Calculated properties

Rb2OsO2F4 (space group #12), (100) surface plane
functional: r2SCAN+rVV10
γ_surf: 0.3 J m-2

MgGaF5 (space group #1), (001) surface plane
functional: r2SCAN
γ_surf: 0.6 J m-2

Sr4V4O11 (space group #5), (001) surface plane
functional: r2SCAN
γ_surf: 1.0 J m-2

NaGeSbTe3 (space group #156), (10-11) surface plane
functional: r2SCAN+rVV10
γ_surf: 0.4 J m-2

BaRhP (space group #198), (201) surface plane
functional: r2SCAN
γ_surf: 0.9 J m-2

La2PSe (space group #166), (10-17) surface plane
functional: r2SCAN
γ_surf: 0.9 J m-2

PrPd2Ga3 (space group #191), (11-20) surface plane
functional: r2SCAN
γ_surf: 1.2 J m-2

Y3Zn4Si4 (space group Immm), (107) surface
functional: r2SCAN
γ_surf: 1.1 J m-2

lithium nickel vanadate (space group #74), (001) surface plane
functional: r2SCAN+U
remark: may be polar
γ_surf: 2.2 J m-2

LiGe2N3 (space group #36), (110) surface plane
functional: r2SCAN
γ_surf: 1.5 J m-2

Tl2PbZrSe4 (space group #15), (310) surface plane
functional: r2SCAN
γ_surf: 0.3 J m-2

Rb2HgSnTe4 (space group #121), (110) surface plane
functional: r2SCAN+rVV10
remark: may be polar
γ_surf: 0.6 J m-2

Ba2Sr3Pd (space group #71), (001) surface plane
functional: r2SCAN
γ_surf: 0.3 J m-2

Na2ZnS2 (space group #72), (010) surface plane
functional: r2SCAN
γ_surf: 0.3 J m-2

Zr3GeO8 (space group #121), (100) surface plane
functional: r2SCAN+rVV10
γ_surf: 1.8 J m-2

LiCu2Si (space group #225), (210) surface plane
functional: r2SCAN
γ_surf: 1.3 J m-2

AgCu2AsTe4 (space group #82), (102) surface plane
functional: r2SCAN
γ_surf: 0.2 J m-2

ordered Mg0.2Zn0.8S (space group #82), (132) surface plane
functional: r2SCAN
γ_surf: 0.6 J m-2

SrCuScS3 (space group #63), (130) surface plane
functional: r2SCAN
γ_surf: 0.5 J m-2

Y2MgGa2 (space group #127), (001) surface plane
functional: r2SCAN
γ_surf: 1.4 J m-2

Ba4InBi4 (space group #218), (210) surface plane
functional: r2SCAN
γ_surf: 0.4 J m-2

K2MnSe2 (space group #72), (130) surface plane
functional: r2SCAN
γ_surf: 0.3 J m-2

cobalt digermanide (space group #64), (210) surface plane, treated as non-magnetic
functional: PBEsol
γ_surf: 1.3 J m-2

Sc6CAs2 (space group P21/c), (100) surface
functional: r2SCAN
γ_surf: 1.1 J m-2

BiSb3Te6 (space group R3m), (11-20) surface
functional: r2SCAN+rVV10
γ_surf: 0.5 J m-2

luzonite-type In0.25Ga0.75N, (110) surface plane
functional: r2SCAN
γ_surf: 1.8 J m-2

Co7Ir (space group Fm-3m), (331) surface
functional: r2SCAN
γ_surf: 2.6 J m-2

ordered SrSe0.25S0.75 (space group #221), (210) surface plane
functional: r2SCAN
γ_surf: 0.7 J m-2

Ti5CoSb2 (space group I4/mcm), (100) surface
functional: r2SCAN
γ_surf: 1.2 J m-2

chalcopyrite silver aluminum diselenide, (102) surface plane
functional: r2SCAN
γ_surf: 0.5 J m-2

La4Mg3Co2 (space group #10), (10-1) surface plane
functional: r2SCAN
γ_surf: 0.7 J m-2

CaCd3O4 (space group Imm2), (001) surface
functional: r2SCAN
γ_surf: 0.8 J m-2